At the scalar-relativistic r2SCAN level, the magnesium–silver neutral-atom pair in isolation (head-on impact, CM-frame energies, lowest electronic state obtained) (remark: not checked against measurements) shows a r_min(E = 1 eV) of 1.906 Å, a r_min(E = 3 eV) of 1.752 Å, a r_min(E = 10 eV) of 1.508 Å, a r_min(E = 30 eV) of 1.261 Å, a r_min(E = 100 eV) of 0.996 Å and a r_min(E = 300 eV) of 0.747 Å. At the r2SCAN+rVV10 level, the reaction InMe3 → InMe2* + Me* (InMe3 = trimethylindium) on a-Al2O3 with a surface OH coverage of 7.2 per nm² (lateral cell area: 1.11 nm²) (remark: this method missed its lab check on barriers; one patch of a glass that a learned potential made; the slab has a lower form) shows a transition-state energy relative to the separated reactants of -0.96 eV.